First-principles data

## Pd6AuAl in P4/mmm, tetragonal
DFT (r2SCAN) results
modulus of rigidity (G): 43 GPa
Young modulus: 118 GPa

## Ra2SnO4 in I4/mmm, tetragonal
DFT (r2SCAN) results
calculated bandgap: 3.0 eV

## BaCuGa in P6_3/mmc, hexagonal
DFT (r2SCAN) results
remark: the magnetic order is undecided
net spin moment: 0.0 μB per atom

## GdYBi22Cu8O48 in P1, triclinic
r2SCAN+U results
bulk modulus: 59 GPa

## KTaN2 in R3, rhombohedral
DFT (r2SCAN) results
bulk modulus: 30 GPa

## BiSn5Se6 in Amm2, (100) surface
rev-vdW-DF2 results
surface formation energy: 0.3 J/m²

## Hf3AsN3 in C2/m, monoclinic
G0W0 with spin-orbit coupling results
calculated bandgap: 1.0 eV

## Sr3CdB8S16 in P2, monoclinic
the study of doping limits (r2SCAN, against HSE06's band edges) results
lowest Fermi level attainable by p-type doping, referenced to the VBM: 0.95 eV
n-type doping limit below the CBM: 0.94 eV
higher of the two doping limits, each measured into the gap from its band edge: 0.95 eV

## NaNi5Ge3 in P4/mmm
RPBE results
remark: on (001)
RPBE potential of zero charge U_PZC: -1.77 V
electrochemical double layer capacitance per unit area at the RPBE level: 14.9 μF/cm²

## La2RuIr3 in P-3m1, trigonal
r2SCAN+rVV10 results
modulus of rigidity (G): 48 GPa
Young modulus: 132 GPa

## Ag3SbO4 in P41, no spin
DFT (r2SCAN) results
mean atomic volume: 14 A^3/atom

## Ca2Pt in I4/mcm, tetragonal
r2SCAN+rVV10 results
calculated bandgap: 0.0 eV